Simulation summary

formula  space group  system  method  remark  result
CuAuBiSn2  P3m1  -  LDA  without LO-TO splitting  highest phonon wavenumber at q = 0 (without LO–TO splitting) 187 cm^-1
Ag-Pt-Cu compound AgPtCu2  P2/c, #13  -  LDA  -  calculated band gap E_g 0.00 eV
rubidium technetium oxide (Rb3TcO4)  I-42m, #121  uniaxial strain ∥ [100]: -2%  HLE17  -  effective mass of electrons 2.74 mₑ
Ti-Co-Al compound Ti3Co3Al2  R32, #155  -  HSE06  -  volume 13.3 Å3/atom
TlNa2PO4  I-42m, #121  -  PBEsol  -  volume 14.4 Å3/atom
tungsten tantalum telluride (WTa3Te8)  P-6m2, #187  -  rev-vdW-DF2  -  volume 26.6 Å3/atom
hafnium germanide (HfGe)  P6_3/mmc, #194  -  optB88-vdW  -  volume 20.9 Å3/atom
Ti8Ge  I4/mmm  -1% uniaxial strain along [110]  r2SCAN  -  mean transverse strain ε_trans 0.402 %
AlB2-type CrB2  P6/mmm  -1.5% biaxial strain in the (0001) plane  PBEsol  -  lowest zone-center optical phonon frequency (negative if imaginary) 425.4 cm^-1
magnesium lanthanum tantalum oxide (Mg2LaTaO6)  R3, #146  -  r2SCAN  doubtful  effective mass of electrons 2.38 mₑ
C3H6Te  P2_1/c, #14  -  r2SCAN+D4  -  volume 11.3 Å3/atom
tantalum cobalt nickel silicide (Ta2Co3NiSi4)  P-4m2, #115  -  PET-OMat-S (machine-learned potential)  -  B_0 201 GPa
magnesium cadmium zinc oxide (MgCd2Zn2O5)  P1, #1  -  PBEsol  doubtful: it relaxed to a cell whose proportions differ from the given one's by over 8%  directionally averaged hole effective mass (harmonic mean) 0.391 mₑ; modulus of rigidity (Hill average) 29.26 GPa; VRH Young's modulus 81.13 GPa; Poisson's ratio from the Hill-averaged bulk and shear moduli 0.386; polycrystalline longitudinal sound velocity 5.265 km s⁻¹
lanthanum copper nitride (La2CuN3)  Immm, #71  -1.2% biaxial strain parallel to (100)  r2SCAN  doubtful  electron spin polarization in an energy window around E_F -54.20 %
SnAs4Se7  P-3m1, #164  ε = +2.4% along [11-20], all other strain components zero  rev-vdW-DF2  -  strain energy 4.211 meV atom⁻¹; uniaxial stress (+ tensile, − compressive) 2.377 GPa
Rb8SeSTe2  P2/m  -  r2SCAN  -  volume 46.6 Å3/atom
W-Pt compound W3Pt  Pm-3n, #223  lattice fixed to that of Nb3Pt  PBEsol  -  calculated band gap E_g 0.00 eV
silver lithium tungsten oxide (AgLiWO4)  I-4, #82  lattice fixed to that of NaLiWO4  PBEsol  -  B_0 35 GPa
Ta-Al-Ti compound Ta2Al3Ti2  R-3m, #166  -  HISS  without LO-TO splitting  highest phonon wavenumber at q = 0 (without LO–TO splitting) 331 cm^-1
aluminum nitride  -  -  r2SCAN  -  effective mass of electrons 0.31 mₑ
CdPb3Se2Te2  R-3m, #166  -0.75% biaxial strain parallel to (11-20)  PBEsol  -  volume 28.9 Å3/atom
yttrium ruthenium silicide (YRu3Si2)  P6/mmm, #191  +2% biaxial strain parallel to (10-10)  r2SCAN  -  volume 16.3 Å3/atom
YBaSe2F  P4/mmm, #123  -  PET-MAD-S 1.6+D3(BJ) (machine-learned potential)  without LO-TO splitting  highest phonon wavenumber at q = 0 (without LO–TO splitting) 433 cm^-1
strontium nickel ruthenium germanide (SrNiRuGe2)  I-4m2, #119  -  PET-OMat-S (machine-learned potential)  -  modulus of rigidity (Hill average) 46.15 GPa; VRH Young's modulus 115.2 GPa; elastic stiffness c11 153.8 GPa; elastic stiffness c12 58.33 GPa; elastic stiffness c13 55.12 GPa; elastic stiffness c33 80.65 GPa